With MACE-MPA-0 (machine-learned potential), we obtain for Pb3Sn2SeTe4(100) surface [Imm2, orthorhombic] (d_slab = 4.5 Å) a surface energy of 0.14 J/m2.

Calculations on Sn_In (9-fold site) in La3NiIn5 [P31m, trigonal] (sublattice concentration 1/15) with SevenNet-0 (machine-learned potential) yield a substitution energy of -0.50 eV.

With AM05, we obtain for a thin film exposing the (110) face of RuCuZn2 (thickness ≈ 8 Å, Pd substituted for the outermost Cu) a calculated band gap of 0.00 eV.

Calculations on Hf2TaC2N(11-20) surface [P3m1, trigonal] (d_slab = 9.6 Å) with r²SCAN+SOC yield a density of states within about 0.2 eV of the Fermi level of 0.324 states/eV per atom.

With HSE12s, we obtain for CoPd(0001) surface [R-3m, rhombohedral] (d_slab = 8.4 Å) (remark: doubtful: the cells may be in different spin or electronic states, so their differences needn't come from the stated change) a density of states within about 0.2 eV of the Fermi level of 0.231 states/eV per atom, a spin polarisation near the Fermi level of -9.13 % and a largest spin moment on one atom of 2.421 μB.

With PBEsol+DMFT, we obtain for Zr2Co2Al(100) surface [Immm, orthorhombic] (d_slab = 8.0 Å) a largest lasting moment of a d shell in the paramagnet of 0.150 μB, a largest instantaneous moment of a d shell of 1.438 μB and a mass enhancement of the quasiparticles of 1.177.

Calculations on MgAgPdAl2 [P-1, triclinic] with MACE-MPA-0 (machine-learned potential) yield a shear modulus (Hill average) of 24.41 GPa, a Young's modulus (Hill average) of 66.02 GPa, a highest zone-centre vibration of the computed cell of 341.2 cm⁻¹, a Poisson's ratio (Hill average) of 0.352, a longitudinal speed of sound in a polycrystal of 4.343 km/s and a transverse speed of sound in a polycrystal of 2.074 km/s.

With HSE06, we obtain for Rh_W in β-WSi2 (sublattice concentration 1/9) a substitution energy of 0.83 eV.

Calculations on N_O (site 2 of 4) in Ba3ZrTa2O9 [P4/mmm, tetragonal] (sublattice concentration 1/18) with PBEsol yield a density of states within about 0.4 eV of the Fermi level of 0.179 states/eV per atom.

With PBEsol, we obtain for Y3PTe2 [P-3m1, trigonal] (remark: without LO-TO splitting) a highest zone-center phonon frequency of 303 cm-1.

With r2SCAN, we obtain for CaCu2Zn3 [P6/mmm, hexagonal] a lattice constant a of 5.186 Å and a lattice constant c of 4.133 Å.

Calculations on MgCd3Zn2S6 [Cm, monoclinic] with LDA (remark: doubtful: it includes the strain energy of another functional's geometry) yield a formation energy of -0.93 eV/atom.

With r²SCAN+D3(BJ)-ATM, we obtain for the (001) surface of Y5SnS4 [I4/m] (11.2 Å film) a surface energy of 0.69 J/m2.

With r2SCAN, we obtain for Au2In(101) surface [I4/mcm, tetragonal] (d_slab = 11.4 Å) a surface energy of 0.78 J/m2.

With PBEsol, we obtain for Ir2Co3PtAl2 [Pmmm] a calculated band gap of 0.00 eV.

With r2SCAN, we obtain for Zr7In [Fm-3m] a lattice constant a of 9.026 Å.